formula  space group  case  functional  remark  result
TiN(001)/monoclinic HfO2(010)/TiN(001) capacitor with excess oxygen (3.7 atoms/nm²)  -  Hf atom (bonded to 6 O at 1.98 to 2.29 Å; bonded to the added O; 3.0 Å into the monoclinic HfO2(010) from the electrode's outer plane) at interstitial O (2.0 Å into the monoclinic HfO2(010) from the electrode's outer plane) in a stack  r2SCAN ΔSCF  atoms' shifts narrowly missed their lab check; one small model of the interface; includes a wider rearrangement of the stack; the shift's zero is unsure by a few tenths of an eV; the frozen core made Hf's shifts 21% too large in test molecules  binding-energy shift of the Hf 4f photoelectron line from its mean position in defect-free m-HfO2(010) at 3–5.5 Å from the metal -0.35 eV
the gas-phase dissociation Ni(CO)2(py) → Ni(CO)(py) + CO  -  py: pyridine  B2GP-PLYP-D3(BJ)//ωB97X-D3(BJ)  not checked against measurements  bond dissociation energy (BDE) at 0 K 1.42 eV
beta-SrSi2  I41/amd  cell and coordinates from the r²SCAN meta-GGA  PBEsol + Boltzmann transport with a constant mean free path  the same calculation in r2SCAN missed its lab check  apparent carrier concentration from the magnitude of the mean Hall coefficient at 295 K 16.0 ×10²² cm⁻³; carrier Hall mobility normalised to a mean free path of 1 nm at 295 K 0.161 cm²/Vs
α-cristobalite SiO2(101) with 4.9 single silanols per nm²  -  C atom (bonded to 2 H, C and Ga; one of 3 alike) of intact adsorbed GaEt3, coverage 0.61 per nm²  r2SCAN on r2SCAN+rVV10 geometries  -  C Bader charge (ground state) -0.30 e; QTAIM charge of C in the presence of the core hole, including the hole's charge -1.15 e; core-hole-induced increase in the adsorbate's Bader electron count (overestimates CT) 0.07; spread of the C 1s initial-state shifts across like atoms (highest minus lowest) 0.33 eV
SiCl4 adsorbed on bare GaAs(110)  -  coverage 0.74 per nm², reacted: split into SiCl3 (on As) and Cl (on Ga), 1 Si-Cl bond opened  r2SCAN+rVV10  this method missed its lab check; other products may be lower  energy of reactive adsorption from the gas phase, negative for exothermic adsorption -1.24 eV
the gas-phase dissociation SF3 → SF2 + F  -  -  ωB97M-V//ωB97X-D3(BJ)  not checked against measurements  bond dissociation energy (BDE) at 0 K 2.45 eV
C1 Si1  F-43m  C-site N at the C core of the 90° Lomer dislocation, Burgers vector 1/2⟨110⟩, line along ⟨110⟩, glide plane (001), core structure: 5/7 ring, one defect per 12.3 Å of line  dielectric-dependent r2SCAN hybrid on r2SCAN geometries  the same calculation in r2SCAN missed its lab check in Si; the crystal between the cell's cores is strongly sheared  defect–dislocation interaction energy at defect charge q = +1, with attraction counted as positive 0.98 eV
monoclinic (P21/c) HfO2 with Sn on 37.5% of the cation sites  -  stress-free, one quasi-random Hf20Sn12O64 cell  DFT-PBEsol  not checked against measurements; the monoclinic phase is strongly distorted  min(a_pc, b_pc, c_pc) 5.046 Å; intermediate axis length of the pseudocubic unit cell 5.133 Å; longest cell edge in the pseudocubic setting 5.436 Å
ZrO2:Ba (Pca2₁, 3.12% cation-site substitution, 1.56% of O sites vacant for charge balance)  -  (111)-oriented film at +1% epitaxial strain, biaxial, one Zr31BaO63 special quasirandom structure, uniform switching through the Pbcm phase, oxygen ions passing through the cation planes  DFT-r2SCAN  the same calculation in r2SCAN+rVV10 missed its lab check; real films switch at far lower fields  E_c (intrinsic, max. path slope, forward) 16.0 MV/cm; intrinsic coercive field from the maximum slope of the switching path, backward 14.6 MV/cm
β-Si3N4  -  As-for-N substitution, lowest formation energy configuration for each q  DFT-HSE06  not checked against measurements  lowest principal value of the force dipole tensor at defect charge q = +2, Fermi level at the top of the valence band (positive when it dilates the crystal) 1.8 eV; middle of the three eigenvalues of the elastic dipole P, charge state q = +2, Fermi level pinned at the VBM, P > 0 for expansion 34.2 eV; highest elastic dipole principal value for the defect with charge +2, Fermi level at the top of the valence band (expansion positive) 34.2 eV
bare Co(0001)  -  O atom (in Cl2MoO; bonded to Mo, and to 2 Co of the surface) of the adsorbed product of the step MoO2Cl2 → MoOCl2* + O*, coverage 1.19 per nm²  PBEsol ΔSCF on r2SCAN+rVV10 geometries  its lab check passed, but had no case like this; the product may have lower forms  O 1s core-level binding energy (CLBE, Fermi-level reference, aligned to one measured peak) 530.89 eV
gas-phase reaction Zr(N(CH3)2)4 → Zr(N(CH3)2)3(CH3N) + CH3  -  -  r2SCAN-D4//PBE0-D3(BJ)  not checked against measurements  molar enthalpy of reaction at 298 K 302.6 kJ/mol